GFN1-xTB (tight binding) gives Ga3PAs2 (#119) (cell parameters taken from In3PAs2) a shear modulus (Hill average) of 24.11 GPa, a Young's modulus (Hill average) of 55.62 GPa, an elastic constant C11 of 60.91 GPa, an elastic constant C12 of 6.75 GPa, an elastic constant C13 of 12.66 GPa and an elastic constant C33 of 54.85 GPa.
GGA-PBE predicts that GaP (gallium phosphide) (#186) (cell parameters taken from GaAs) has a shear modulus (Hill average) of 42.40 GPa, a Young's modulus (Hill average) of 93.40 GPa, an elastic constant C11 of 100.5 GPa, an elastic constant C12 of 13.45 GPa and an elastic constant C13 of 3.50 GPa. As measured, unstrained GaP (F-43m) has a Young's modulus of 140 GPa. As measured, unstrained GaP (zincblende, F-43m) has a shear modulus of 58 GPa (isotropic polycrystal average).
SevenNet-0 (machine-learned potential) predicts that GaBP2 (P-4m2) has a shear modulus (Hill average) of 32.74 GPa, a Young's modulus (Hill average) of 88.39 GPa, an elastic constant C11 of 141.8 GPa, an elastic constant C12 of 52.41 GPa, an elastic constant C13 of 88.39 GPa and an elastic constant C33 of 159.1 GPa.
GFN1-xTB (tight binding) gives In2AlP2As (#156) a shear modulus (Hill average) of 21.60 GPa, a Young's modulus (Hill average) of 58.11 GPa, an elastic constant C11 of 96.32 GPa, an elastic constant C12 of 48.11 GPa, an elastic constant C13 of 41.72 GPa and an elastic constant C33 of 107.2 GPa.